wurtzite gallium nitride, interstitial nitrogen, charge +2, spin 1/2, about C1 symmetry, nucleus: Ga with 4 N at 1.88 to 2.05 Å, 2.7 Å from the atom with the most spin by r2SCAN on HSE06 geometries -> ⁶⁹Ga nuclear quadrupole coupling eQV_zz/h 67.2 MHz, ∫(ρ↑ − ρ↓) dV over the atom's Voronoi cell 0.033 electrons
monoclinic gallium oxide, pair made of germanium on the gallium site and a vacant gallium site, charge 0, spin 1, on the Ga site with 4 O at a mean 1.84 Å and the Ga site with 4 O at a mean 1.84 Å, about C2h symmetry, nucleus: Ga with 4 O at 1.83 to 1.88 Å, 3.25 Å from the atom with the most spin, mean of 4 alike by DD-PBE0 on HSE06 geometries -> ⁶⁹Ga nuclear quadrupole coupling eQV_zz/h 14.8 MHz, ∫(ρ↑ − ρ↓) dV over the atom's Voronoi cell -0.001 electrons
InGaZnO4 (IGZO) (P2/m), pair made of tin on the gallium site and interstitial fluorine, Ga and Zn ordered in rows, charge +1, spin 1/2, about Cs symmetry, nucleus: Ga with 5 O at 1.90 to 2.01 Å, 2.01 Å from the atom with the most spin by HSE06 hybrid DFT (remark: the sign means little, as η is near 1) -> ⁶⁹Ga nuclear quadrupole coupling eQV_zz/h 9.51 MHz, η 0.96